DFT results

formula; symmetry; system; method; remark; result
Hf3CdC; Cmcm, No. 63; -; GGA-PBEsol; -; calculated bandgap 0.00 eV
Y4AsSb2Se; P2/m, No. 10; -; GGA-PBEsol; without LO-TO splitting; top zone-centre optical mode 193 cm-1
C14H10In2Cl4O4; P-1, No. 2; at the lattice parameters of C14H10Al2Cl4O4; r2SCAN+D3(BJ); -; "avg. NN distance r_NN 1.346 Å; average distance from the In site to its 2 nearest neighbors 2.230 Å"
W3S2Se2Te2; P3m1, No. 156; (0001) biaxial strain, ε = -1%; r2SCAN+D3(BJ); -; ε_⊥ (normal to the (0001) plane) 0.350 %